Computed values

crystal; symmetry; system; theory; remark; mean atomic volume [Å³ per atom]
GeBiTe2Se; C2; biaxial ε∥ = +0.5%, (001) plane; HSE06+D3(BJ); -; 30.1
Ag2ZnBr4; I-4; -; DFT (PBEsol); -; 28.1
Cu2SnTe3; Imm2; -; HSE12s; -; 29.2
TiTaWAl; Pmmm; -; PET-MAD-S 1.6 (machine-learned potential); -; 16.3
Cu5In; P2/m; -; DFT (PBEsol); doubtful: it relaxed to a cell whose proportions differ from the given one's by over 8%; 12.9
Co2GaGe2; P-3m1; -; DFT-LDA; -; 13.0
C11b Cr2Al; -; -; PET-OMat-S (machine-learned potential); -; 12.8
ordered Hf0.5Zr0.5TaGe; I4mm; [110] axis strained uniaxially by +1%; optB86b-vdW; -; 18.4